SCAN gives TiNbMoRu (F-43m, No. 216) an electronic density of states near the Fermi level (within about 0.2 eV) of 0.756 states/eV per atom and a mean carrier speed at the Fermi energy of 4.266 10⁵ m/s.
r2SCAN gives Zr4NiCu (I422) an electronic density of states near the Fermi level (within about 0.2 eV) of 1.004 states/eV per atom.
LDA predicts that YIr3B2 (P6/mmm, No. 191) has an electronic density of states near the Fermi level (within about 0.2 eV) of 0.323 states/eV per atom.
PBEsol gives Cu3Rh2Pt (P3m1, No. 156) (at the lattice parameters of Ru3Rh2Pt) an electronic density of states near the Fermi level (within about 0.2 eV) of 1.180 states/eV per atom, a spin polarisation near the Fermi level of -8.00 %, a maximum site-projected spin moment of 0.301 μ_B, a Drude plasma energy ħω_p averaged over directions of 5.621 eV, an ωp (basal plane) of 6.149 eV and a c-axis Drude plasma frequency of 4.377 eV.
LDA predicts that V3NbRu2 (P4/mmm, No. 123) has an electronic density of states near the Fermi level (within about 0.2 eV) of 1.085 states/eV per atom.
PBEsol predicts that Nb3RuMo4 (P4/mmm) has an electronic density of states near the Fermi level (within about 0.2 eV) of 0.952 states/eV per atom.
OFR2 predicts that MgSn5 (P-62m, No. 189) ([0001] axis strained uniaxially by +2.25%) has an electronic density of states near the Fermi level (within about 0.2 eV) of 0.502 states/eV per atom.
PBEsol predicts that VPbO2 (R-3m, No. 166) ([11-20] axis strained uniaxially by -2%) has an electronic density of states near the Fermi level (within about 0.2 eV) of 0.864 states/eV per atom, a mean carrier speed at the Fermi energy of 2.358 10⁵ m/s, a spin polarisation near the Fermi level of 88.73 %, a maximum site-projected spin moment of 1.471 μ_B, a strain energy Es of 0.029 meV/atom and a tension-positive uniaxial stress of -1.927 GPa.
HISS gives BaMgAg2Al (I-4m2, No. 119) an electronic density of states near the Fermi level (within about 0.2 eV) of 0.434 states/eV per atom.
LDA+SOC gives MgFeO2 (P4/mmm, No. 123) an electronic density of states near the Fermi level (within about 0.2 eV) of 0.723 states/eV per atom, a maximum site-projected spin moment of 3.382 μ_B and a largest absolute orbital contribution to an atom's magnetic moment of 0.087 μ_B.
HSE06 predicts that V2Rh3 (Immm, No. 71) (under 4 GPa) has an electronic density of states near the Fermi level (within about 0.2 eV) of 0.670 states/eV per atom.
MS2 gives NiIn2 (Fm-3m) (on the lattice of AuIn2) an electronic density of states near the Fermi level (within about 0.2 eV) of 0.534 states/eV per atom, a mean carrier speed at the Fermi energy of 8.525 10⁵ m/s and a maximum site-projected spin moment of 0.000 μ_B.
LDA predicts that ZrTa2C (P63/mmc, No. 194) has an electronic density of states near the Fermi level (within about 0.2 eV) of 1.046 states/eV per atom.
HSE06 predicts that CaLa2Te3 (P-3m1, No. 164) has an electronic density of states near the Fermi level (within about 0.2 eV) of 0.314 states/eV per atom.
optB88-vdW gives MnSe2 (manganese diselenide) (P63/mmc, No. 194) (at the lattice parameters of VSe2) an electronic density of states near the Fermi level (within about 0.2 eV) of 0.826 states/eV per atom, a spin polarisation near the Fermi level of -44.07 % and a maximum site-projected spin moment of 2.300 μ_B. In experiments on unstrained MnSe2 (cubic, Pa-3), the ordered moment is 5 μB (for Mn, 4.2 K).
PBEsol gives Sr4MgAg (P4/mmm, No. 123) (at the lattice parameters of Ca4MgAg) an electronic density of states near the Fermi level (within about 0.2 eV) of 0.895 states/eV per atom, a Drude plasma energy ħω_p averaged over directions of 3.569 eV, an ωp (basal plane) of 3.670 eV, a c-axis Drude plasma frequency of 3.358 eV, a ρ × λ (directional average) of 16.47 10⁻¹⁶ Ω m² and a resistivity–mean free path product in the basal plane of 15.21 10⁻¹⁶ Ω m².
r2SCAN gives Ti4GaC2As (P-6m2, No. 187) an electronic density of states near the Fermi level (within about 0.2 eV) of 0.527 states/eV per atom.
r2SCAN+SOC gives CaIrSn (P4/nmm) (+1.5% biaxial strain in the (001) plane) an electronic density of states near the Fermi level (within about 0.2 eV) of 0.495 states/eV per atom, a strain energy Es of 5.252 meV/atom and a mean in-plane stress σ∥ (positive = tensile) of 2.371 GPa.
EV93 gives Ta2CrMn2Fe (C2/m, No. 12) (remark: doubtful) an electronic density of states near the Fermi level (within about 0.2 eV) of 0.971 states/eV per atom, a spin polarisation near the Fermi level of 5.22 % and a maximum site-projected spin moment of 1.693 μ_B.
HSE06 gives W3TaN4 (Pm) an electronic density of states near the Fermi level (within about 0.2 eV) of 0.432 states/eV per atom.
r2SCAN+D3(BJ)-ATM gives hexagonal Pd2Ge (P-62m, No. 189) (sheared by +5.4% between the [0001] and [11-20] axes) an electronic density of states near the Fermi level (within about 0.2 eV) of 0.236 states/eV per atom, a strain energy Es of 11.66 meV/atom and a tangential stress of 4.605 GPa.
LDA predicts that AlRh (I41/amd, No. 141) (at the lattice parameters of AlCu) has an electronic density of states near the Fermi level (within about 0.2 eV) of 0.680 states/eV per atom and a mean carrier speed at the Fermi energy of 4.248 10⁵ m/s.
r2SCAN+D3(BJ) gives Al2Ge (P-3m1, No. 164) an electronic density of states near the Fermi level (within about 0.2 eV) of 0.322 states/eV per atom and a mean carrier speed at the Fermi energy of 11.10 10⁵ m/s.
WC gives WFe3Si2 (P4/mmm, No. 123) ([100] axis strained uniaxially by +1.5%) an electronic density of states near the Fermi level (within about 0.2 eV) of 0.523 states/eV per atom.
SCAN+rVV10 gives TaW7 (P4/mmm) (remark: doubtful) an electronic density of states near the Fermi level (within about 0.2 eV) of 0.342 states/eV per atom.
PBEsol predicts that Pd4Se (P-421c, No. 114) ([001] axis strained uniaxially by +3.6%) has an electronic density of states near the Fermi level (within about 0.2 eV) of 0.454 states/eV per atom, a strain energy Es of 4.620 meV/atom and a tension-positive uniaxial stress of 2.472 GPa.
revTPSS gives CuAl3 (P-3m1, No. 164) an electronic density of states near the Fermi level (within about 0.2 eV) of 0.307 states/eV per atom and a mean carrier speed at the Fermi energy of 10.78 10⁵ m/s.
PBEsol predicts that B19 TiPd (Pmma, No. 51) has an electronic density of states near the Fermi level (within about 0.2 eV) of 1.184 states/eV per atom and a mean carrier speed at the Fermi energy of 2.954 10⁵ m/s.
HSE06 gives In2Al2N3Sb (Pm, No. 6) (+1.5% (100) biaxial strain) an electronic density of states near the Fermi level (within about 0.2 eV) of 0.077 states/eV per atom, a strain energy Es of 4.883 meV/atom and a mean in-plane stress σ∥ (positive = tensile) of 3.175 GPa.
HSE06 predicts that LaInTe (P4/nmm, No. 129) has an electronic density of states near the Fermi level (within about 0.2 eV) of 0.635 states/eV per atom.
LDA+SOC gives CsCl-type PdIn ([111] axis strained uniaxially by +0.75%) an electronic density of states near the Fermi level (within about 0.2 eV) of 0.341 states/eV per atom, a mean carrier speed at the Fermi energy of 10.11 10⁵ m/s, a strain energy Es of 0.367 meV/atom and a tension-positive uniaxial stress of 1.074 GPa.
optB86b-vdW predicts that YZr2Ni2 (I4/mmm, No. 139) (at the lattice parameters of YTa2Ni2) has an electronic density of states near the Fermi level (within about 0.2 eV) of 1.232 states/eV per atom.